DFT results

r2SCAN meta-GGA gives Sr2MgGe2O7 (space group P-421m) a crystal density of 4.27 g/cm³, a decomposition energy ΔE_d (compound minus competing phases) of -10 meV/atom and a cohesive energy per atom of 5.36 eV/atom.

r2SCAN meta-GGA predicts that HfHgB (space group P-3m1) has a crystal density of 13.80 g/cm³, a decomposition energy ΔE_d (compound minus competing phases) of -1 meV/atom, a cohesive energy per atom of 4.92 eV/atom and an electronic DOS g(E_F) of 0.19 per eV per atom.

r²SCAN+rVV10 predicts that AuGaO2 (space group R-3m) has a crystal density of 10.42 g/cm³ and a cohesive energy per atom of 4.51 eV/atom.

r2SCAN meta-GGA gives CdBeF4 (space group I41/amd) a crystal density of 4.64 g/cm³, a decomposition energy ΔE_d (compound minus competing phases) of -3 meV/atom and a cohesive energy per atom of 4.37 eV/atom.

r²SCAN+rVV10 predicts that AlSBr (space group I212121) has a crystal density of 2.95 g/cm³, a decomposition energy ΔE_d (compound minus competing phases) of 119 meV/atom and a cohesive energy per atom of 3.91 eV/atom.

r²SCAN+rVV10 gives LaNiSbO6 (space group P312) a crystal density of 5.97 g/cm³, a decomposition energy ΔE_d (compound minus competing phases) of -8 meV/atom and a cohesive energy per atom of 5.31 eV/atom.

r²SCAN+rVV10 gives SrBr2 (space group Pbca) a crystal density of 4.16 g/cm³, a decomposition energy ΔE_d (compound minus competing phases) of 7 meV/atom and a cohesive energy per atom of 4.05 eV/atom. When SrBr2 (P4/n) is measured, the cohesive energy is 264.7 kcal/mol. When SrBr2 (tetragonal, P4/n) is measured, the density is 4.216 g/cm³ (298 K).

r²SCAN+rVV10 predicts that ordered Mg0.5Hg0.5O (space group R-3m) has a crystal density of 8.12 g/cm³, a decomposition energy ΔE_d (compound minus competing phases) of 1 meV/atom and a cohesive energy per atom of 3.80 eV/atom.